DFT results

According to DD-PBE0 on HSE06 geometries, a pair made of Sn on the Hf site and N on the O site in monoclinic HfO2 (charge +2, spin 1/2, on the O site with 3 Hf at a mean 2.08 Å, about C1 symmetry, nucleus: O with 3 Hf at 2.05 to 2.15 Å, 2.6 Å from the atom with the most spin) has a ¹⁷O Fermi contact term of -5.95 MHz, a ¹⁷O anisotropic HFCC A_aniso (A∥ = A_iso + 2A_aniso) of -5.54 MHz and a N↑ − N↓ in the atom's Voronoi cell of 0.033 electrons. According to DD-PBE0 on HSE06 geometries, Y on Zr's site in monoclinic ZrO2 (space group P21/c) (charge 0, spin 1/2, about C1 symmetry, nucleus: O with 2 Zr at 2.00 to 2.12 Å and 1 Y at 2.17 Å, 2.89 Å from the atom with the most spin) (remark: a lower, rearranged state exists) has a ¹⁷O Fermi contact term of -5.60 MHz, a ¹⁷O anisotropic HFCC A_aniso (A∥ = A_iso + 2A_aniso) of -5.87 MHz, an e²qQ/h for ¹⁷O of -0.96 MHz and a N↑ − N↓ in the atom's Voronoi cell of 0.033 electrons. At the DD-PBE0 on HSE06 geometries level, a pair made of the H interstitial and Zn on the Al site in sapphire (Al2O3) (charge -1, spin 1/2, about C3 symmetry, nucleus: O with 4 Al at 1.82 to 2.03 Å, 4.27 Å from the atom with the most spin, mean of 3 alike) (remark: this charge is never the stable one) shows a ¹⁷O Fermi contact term of -1.93 MHz, a ¹⁷O anisotropic HFCC A_aniso (A∥ = A_iso + 2A_aniso) of -0.43 MHz, an e²qQ/h for ¹⁷O of 2.21 MHz and a N↑ − N↓ in the atom's Voronoi cell of 0.002 electrons. At the hybrid DFT (HSE06) level, a pair made of Sn on the Si site and P on the Si site in alpha-quartz SiO2 (space group P3221) (charge 0, spin 1/2, about C1 symmetry, nucleus: O with 1 Si at 1.60 Å and 1 Sn at 2.02 Å, 2.02 Å from the atom with the most spin) shows a ¹⁷O Fermi contact term of -90.7 MHz, a ¹⁷O anisotropic HFCC A_aniso (A∥ = A_iso + 2A_aniso) of -31.4 MHz, an e²qQ/h for ¹⁷O of 4.07 MHz, an asymmetry parameter η of 0.79, a N↑ − N↓ in the atom's Voronoi cell of 0.183 electrons and a s contribution to the site's PAW-sphere spin magnetisation of 0.011 electrons. According to hybrid DFT (HSE06), F on O's site next to a vacancy of Mg in MgO (space group Fm-3m) (charge 0, spin 1/2, about C4v symmetry, nucleus: O with 5 Mg at 2.14 to 2.23 Å, with the most spin) (remark: HSE06, which gave the structure, may spread the hole too far) has a ¹⁷O Fermi contact term of -47.2 MHz, a ¹⁷O anisotropic HFCC A_aniso (A∥ = A_iso + 2A_aniso) of -116 MHz, an e²qQ/h for ¹⁷O of -14.6 MHz, an asymmetry parameter η of 0.00, a N↑ − N↓ in the atom's Voronoi cell of 0.783 electrons and a s contribution to the site's PAW-sphere spin magnetisation of 0.012 electrons. At the r²SCAN on HSE06 geometries level, Ga on Hf's site next to N on O's site in HfZrO4 (space group Pc) (polar orthorhombic phase, Hf and Zr in alternate (001) planes, charge +1, spin 1/2, on the O site with 2 Hf and 1 Zr at a mean 2.11 Å, about C1 symmetry, nucleus: O with 2 Zr at 2.03 to 2.16 Å and 1 Hf at 2.10 Å, 2.61 Å from the atom with the most spin) (remark: in a test radical the isotropic part was over 25% off the all-electron value) shows a ¹⁷O Fermi contact term of -11.2 MHz and a ¹⁷O anisotropic HFCC A_aniso (A∥ = A_iso + 2A_aniso) of -5.88 MHz.